Calculated properties

## Ba2MnSbO6 (I4/mmm)
DFT (PBE) results
largest local moment: 3.15 μB
magnetization: 0.34 T
abs(P(E_F)): 100 %
magnetic energy difference ΔE = E_other − E_FM (lowest-energy other order): 12.3 meV per magnetic atom